Crystal	Symmetry	Functional	Colour CIELAB (L*)	Colour CIELAB (a*)	Colour CIELAB (b*)	Colour CIELAB (C*)
La6AlSi2	Immm	DFT (r2SCAN)	80	-1	2	2
NbV$_4$N$_2$	C2/m	DFT (r2SCAN)	81	1	1	2
LaZrCo	P4/nmm	DFT (r2SCAN)	78	4	-4	6
HfRhZn2	Pmmn	DFT (r2SCAN)	78	-2	0.00	2
Zr4GaN2	Cmcm	DFT (r2SCAN)	75	1	1	2
SrCu$_2$Sb$_2$	P4/nmm	DFT (r2SCAN)	69	-3	-10	11
La$_2$Ga$_2$Al	P4/mbm	DFT (r2SCAN)	81	0.00	3	3
HfZrCu	Cmcm	DFT (r2SCAN)	78	3	-7	7